GaN4Sc2Y (C2/m); DFT-LDA; hole effective mass (harmonic mean over directions): 0.431 m0
cubic potassium cadmium fluoride (Pm-3m); DFT (PBEsol) (remark: doubtful); hole effective mass (harmonic mean over directions): 0.923 m0
Au3RbSe2 (P-3m1); DFT (PBE); hole effective mass (harmonic mean over directions): 0.370 m0
MgSn5O6 (P4mm), +1.6% biaxial strain in the (001) plane; r2SCAN+D3(BJ); hole effective mass (harmonic mean over directions): 1.440 m0; E_strained − E_unstrained: 4.838 meV atom⁻¹; average in-plane stress (σxx + σyy)/2 (tensile > 0): 2.897 GPa
Ba2LaTaO6 (C2/m); DFT (PBE) (remark: doubtful); hole effective mass (harmonic mean over directions): 1.968 m0
cadmium hexafluorozirconate (R-3m); DFT (PBEsol) (remark: doubtful); hole effective mass (harmonic mean over directions): 2.464 m0
Cd6Mg2S3Se5 (Cm), +2% biaxial strain in the (001) plane; r2SCAN meta-GGA; hole effective mass (harmonic mean over directions): 0.424 m0; E_strained − E_unstrained: 4.306 meV atom⁻¹; average in-plane stress (σxx + σyy)/2 (tensile > 0): 1.365 GPa
wurtzite aluminum nitride (P63mc), at 3 GPa; PBE+D3(BJ); hole effective mass (harmonic mean over directions): 0.659 m0
polar orthorhombic hafnium oxide (Pca21), at 5 GPa; r2SCAN meta-GGA; hole effective mass (harmonic mean over directions): 1.938 m0
AuO7SbV2 (C2), -1.5% biaxial strain in the (001) plane; LDA+U (remark: doubtful); hole effective mass (harmonic mean over directions): 1.661 m0
AlAs4Ga5P2 (R3), at 4 GPa; DFT (PBEsol); hole effective mass (harmonic mean over directions): 0.214 m0
As4Na4SbTa (I222); DFT (PBE) (remark: doubtful); hole effective mass (harmonic mean over directions): 0.837 m0